Computed values

- 4H-SiC, gold dopant on a silicon site, 4H polytype, hexagonal silicon site, q = -1, 2 unpaired spins: r2SCAN + T-matrix (remark: not checked against measurements; the defect's scattering is probably a little low; a charged defect's resonance can depend on the cell's size; leaves out scattering by the defect's spin or reorientation; the force constants are rough; sensitive to a small gap between the defect's levels) lowest resonant phonon-scattering frequency (sharp or broad, from the scattering phase shifts) 2.3 THz
- corundum-type Ga2O3, carbon dopant on an oxygen site, charge state -1, 1 unpaired electron: HSE06 (partly with r2SCAN force constants) + T-matrix (remark: not checked against measurements; the defect's scattering is probably a little low; a charged defect's resonance can depend on the cell's size; leaves out scattering by the defect's spin or reorientation; the change in the bonds probably reaches beyond the atoms calculated) lowest resonant phonon-scattering frequency (sharp or broad, from the scattering phase shifts) 3.2 THz
- wurtzite GaN (space group P63mc), Ta on Ga's site, charge +2: r2SCAN + T-matrix (remark: not checked against measurements; the defect's scattering is probably a little low; a charged defect's resonance can depend on the cell's size) lowest resonant phonon-scattering frequency (sharp or broad, from the scattering phase shifts) 3.5 THz
- MgO, calcium dopant on a magnesium site, charge state q = 0: PBEsol (partly with r2SCAN force constants) + T-matrix (remark: not checked against measurements) lowest resonant phonon-scattering frequency (sharp or broad, from the scattering phase shifts) 11 THz
- wurtzite BeO (space group P63mc), N on O's site, neutral, 1 unpaired electron: r2SCAN + T-matrix (remark: not checked against measurements; leaves out scattering by the defect's spin or reorientation) lowest resonant phonon-scattering frequency (sharp or broad, from the scattering phase shifts) 15 THz
- cubic diamond (C), interstitial arsenic atom, +1 charge state with 2 unpaired e⁻: PBEsol (partly with r2SCAN force constants) + T-matrix (remark: not checked against measurements; leaves out scattering by the defect's spin or reorientation; from a small supercell, whose images affect the defect strongly) lowest resonant phonon-scattering frequency (sharp or broad, from the scattering phase shifts) 6.3 THz
- α-Al2O3 (space group R-3c), As on O's site, charge -1: PBEsol (partly with r2SCAN force constants) + T-matrix (remark: not checked against measurements; the defect's scattering is probably a little low; a charged defect's resonance can depend on the cell's size) lowest resonant phonon-scattering frequency (sharp or broad, from the scattering phase shifts) 3.2 THz
- zinc-blende BN, hydrogen dopant on a nitrogen site, defect charge of +2: r2SCAN + T-matrix (remark: not checked against measurements; the defect's scattering is probably a little low; a charged defect's resonance can depend on the cell's size) lowest resonant phonon-scattering frequency (sharp or broad, from the scattering phase shifts) 11 THz
- zinc-blende Ge0.5Si0.5, lead dopant on a germanium site, ordered structure, neutral charge state: PBEsol (partly with r2SCAN force constants) + T-matrix (remark: not checked against measurements; the real, disordered material conducts heat much less well) lowest resonant phonon-scattering frequency (sharp or broad, from the scattering phase shifts) 1.7 THz
- beta-Si3N4, manganese dopant on a silicon site, -2 charge state with 5 unpaired e⁻: r2SCAN + T-matrix (remark: not checked against measurements; the defect's scattering is probably a little low; a charged defect's resonance can depend on the cell's size; leaves out scattering by the defect's spin or reorientation; this method makes the pure crystal's conductivity far too high) lowest resonant phonon-scattering frequency (sharp or broad, from the scattering phase shifts) 4.4 THz
- Ge, interstitial lithium atom, defect charge of +1: PBEsol (partly with r2SCAN force constants) + T-matrix (remark: not checked against measurements; the host's gap nearly or wholly closes in this functional) lowest resonant phonon-scattering frequency (sharp or broad, from the scattering phase shifts) 3.3 THz
- Si, substitutional fluorine atom, q = 0, S = 1/2, F displaced from the lattice site, akin to an interstitial–vacancy complex: HSE06 (partly with r2SCAN force constants) + T-matrix (remark: not checked against measurements; leaves out scattering by the defect's spin or reorientation; rough, as its spin state depends on the k-points; rough, as an atom is too loosely held to be harmonic) lowest resonant phonon-scattering frequency (sharp or broad, from the scattering phase shifts) 2.1 THz
- zinc-blende BP (space group F-43m), Ge on P's site, charge -1: PBEsol (partly with r2SCAN force constants) + T-matrix (remark: not checked against measurements) lowest resonant phonon-scattering frequency (sharp or broad, from the scattering phase shifts) 5.7 THz
- zinc-blende GaP (space group F-43m), interstitial F, charge -1: PBEsol (partly with r2SCAN force constants) + T-matrix (remark: not checked against measurements; the defect's scattering is probably a little low; a charged defect's resonance can depend on the cell's size) lowest resonant phonon-scattering frequency (sharp or broad, from the scattering phase shifts) 2.3 THz
- AlN, lithium dopant on an aluminum site, neutral defect with 2 unpaired electrons: r2SCAN + T-matrix (remark: not checked against measurements; leaves out scattering by the defect's spin or reorientation; the change in the bonds probably reaches beyond the atoms calculated; rough, as its electronic state depends on the k-points) lowest resonant phonon-scattering frequency (sharp or broad, from the scattering phase shifts) 6.7 THz
- ZnInGaO4 (space group #160), lanthanum dopant on a zinc site, ordered model, q = +1: r2SCAN + T-matrix (remark: not checked against measurements; the defect's scattering is probably a little low; a charged defect's resonance can depend on the cell's size; the real, disordered material conducts heat much less well) lowest resonant phonon-scattering frequency (sharp or broad, from the scattering phase shifts) 1.7 THz